Calculated properties

With r2SCAN+rVV10, we obtain for the (01-1) face of KTe2F9 in P-1 a surface energy γ of 0.2 J/m².

Calculations on the (310) surface of A15 Mo3Sn in Pm-3n with DFT-r2SCAN yield a surface energy γ of 2.3 J/m².

With DFT-r2SCAN, we obtain for the (100) surface of Zr6Ru7Ga17 in Fm-3m a surface energy γ of 1.8 J/m².

Calculations on the (101) face of LuBi17In6O36 in P1 with DFT-r2SCAN yield a surface energy γ of 0.4 J/m².